Compound; System; Method; Remark; Ru-H distance of the bond formed in the reaction, in the product geometry [Å]
amorphous WO3 with 4.1 OH per nm² (a model of tungsten's native oxide), carrying the product of O-H* + Ru(acac)2(CO)2 → O-Ru(acac)(CO)2* + Hacac; reaction Ru(acac)(CO)2* + H2 → RuH(CO)2* + Hacac, 1.46 nm² cell; r2SCAN+rVV10; "one patch of a glass that a learned potential made; the precursor's own reaction is doubtful"; 1.55